Computed values

Q: What does DFT-PBEsol give for NiCo2Fe3 (P4/mmm, No. 123)?
A: The lattice parameter a is 2.836 Å, the lattice parameter c is 8.197 Å, the density is 8.669 g/cm^3 and the nearest-neighbor distance averaged over all atoms is 2.421 Å.

Task: estimate the DFT-r2SCAN result for ZnCdO2 (P4/mmm) (+3.6% biaxial strain in the (100) plane, other dimensions held).
Answer: nearest-neighbor distance averaged over all atoms 2.305 Å, shortest Cd nearest-neighbour distance 2.305 Å and longest center-to-vertex distance in the Cd coordination polyhedron 2.339 Å

Task: estimate the DFT-PBEsol result for In3GaAl2N6 (P3m1) (+1.5% uniaxial strain along [1-100]).
Answer: mean transverse strain ε_trans -0.404 %

Q: What does GFN1-xTB (tight binding) give for Cu7Ni (C2/m, No. 12) (biaxial ε∥ = -1.2%, (001) plane)?
A: The mean atomic volume is 13.5 Å3/atom.